HSE06 run on Ta2Si3C4Ge in I-4m2, -4.5% biaxial strain in the (110) plane finished: computed band gap = 0.00 eV
N12 run on MgGaAlS3Te in P1, No. 1 finished: volume = 24.1 Å³ per atom
SevenNet-l3i5 (machine-learned potential) run on SrCaZnN2 in I4mm finished: bulk modulus = 66 GPa
DD-PBE0 run on Na2InYI6 in R3, No. 146 finished: computed band gap = 4.11 eV
HSE06 run on Y2ScInN4 in Cmmm, No. 65, P = 5 GPa finished: computed band gap = 1.90 eV
LDA run on W3Cr5 in P4/mmm, on the lattice of V3Cr5 finished: density of states within about 0.2 eV of the Fermi level = 0.608 states/eV per atom
DSH run on 3R-tungsten disulphide, +3.6% [11-20] uniaxial strain, lateral dimensions fixed finished: computed smallest direct gap = 2.120 eV [experiment: unstrained WS2 (3R, R3m): smallest direct gap = 2.06 eV (77 K, A exciton transition energy, exciton binding not added)]
PBEsol run on CdYAl4 in Immm, No. 71 (remark: without LO-TO splitting) finished: top optical phonon = 339 cm⁻¹
HSE06 run on LaPdGe in P63/mmc (remark: doubtful: it includes the strain energy of another functional's geometry) finished: energy of formation = -1.06 eV per atom
PBEsol run on BaAu2Zn2 in I4/mmm, No. 139 (remark: without LO-TO splitting) finished: top optical phonon = 155 cm⁻¹
PBEsol run on RbSr2TaO5 in Immm (remark: doubtful) finished: hole mass (harmonic mean over directions) = 2.565 m_e
optPBE-vdW run on TaAuPtPd in I-4m2, No. 119 finished: computed band gap = 0.00 eV
PBEsol run on Na2SrPbCl6 in R3 finished: lowest optical phonon at the zone centre (negative if imaginary) = 60.27 cm⁻¹, mean electronic relative permittivity = 3.062, long-wavelength refractive index (mean over directions) = 1.750, birefringence (extraordinary less ordinary index) = -0.012
r2SCAN run on trirutile magnesium tantalate, ε_biax = -1.5% in the (001) plane finished: energy relative to the unstrained cell = 5.855 meV/atom, mean in-plane stress, positive in tension = -5.574 GPa
LDA run on Y2SnS4 in C2/m, No. 12 finished: volume = 24.9 Å³ per atom
r2SCAN run on α-cadmium diphosphide, ε_biax = -1.2% in the (001) plane finished: energy relative to the unstrained cell = 2.171 meV/atom, mean in-plane stress, positive in tension = -1.254 GPa
r2SCAN run on RbInC2O6 in R-3, No. 148 finished: energy of formation = -1.76 eV per atom
r2SCAN run on ZrMo2N3 in P-6m2, No. 187 (remark: doubtful) finished: resistivity from phonons at 300 K (in the basal plane) = 42.59 μΩ cm, resistivity from phonons at 300 K (along c) = 1455 μΩ cm, electron-phonon coupling constant λ = 0.618, electrons' mean free path at 300 K = 3.154 nm
HSE06 run on KLi2F3 in Immm, No. 71 finished: computed smallest direct gap = 9.371 eV
PET-OMat-S (machine-learned potential) run on Sn4PbS2Se3 in Imm2, No. 44 finished: volume = 27.3 Å³ per atom
optB88-vdW run on Ti2Sn in I4/mmm, No. 139 finished: energy of formation = -0.31 eV per atom
PBEsol run on Mn3Mo in Immm, No. 71, ε_biax = -2.4% in the (001) plane finished: density of states within about 0.2 eV of the Fermi level = 1.519 states/eV per atom, mean Fermi velocity = 2.274 10⁵ m/s, spin polarisation near the Fermi level = 50.14 %, largest spin moment on one atom = 1.418 μB, energy relative to the unstrained cell = 16.99 meV/atom, mean in-plane stress, positive in tension = -9.448 GPa
WC run on TaCoIrAl in Pmmm, No. 47, in the TaRuIrAl lattice finished: density of states within about 0.2 eV of the Fermi level = 0.676 states/eV per atom, mean Fermi velocity = 3.788 10⁵ m/s, spin polarisation near the Fermi level = 25.70 %, largest spin moment on one atom = 0.882 μB
r²SCAN+D4 run on Mg2BiAsO6 in Cmcm finished: volume = 12.9 Å³ per atom
WC run on tungsten dioxide in Fm-3m, No. 225, P = 5 GPa finished: computed band gap = 0.00 eV
MS2 run on MgZn2Se2Te in P3m1 finished: energy of formation = -0.70 eV per atom
AM05 run on LaPtPb3 in I4mm, No. 107 finished: density of states within about 0.2 eV of the Fermi level = 0.364 states/eV per atom
N12-SX run on KNa2Au3As2 in R-3m, No. 166 (remark: doubtful) finished: mean electron mass = 0.16 electron masses
PBEsol run on TiSnO4 in I41/amd, on the lattice of HfSnO4 finished: lowest optical phonon at the zone centre (negative if imaginary) = -126.8 cm⁻¹
r²SCAN+rVV10 run on Al5PAsSb3 in R3m, No. 160 finished: volume = 26.0 Å³ per atom
r²SCAN+D3(BJ) run on SiGeS2Se2 in P21, No. 4 finished: highest zone-centre vibration of the computed cell = 543.2 cm⁻¹, energy of mixing from SiSSe and GeSSe in the P21/c structure = -0.150 meV/atom
PBEsol run on SiSe2 in I-42d finished: computed band gap = 2.25 eV [experiment: SiSe2 (phase not stated): band gap = 2.4 eV]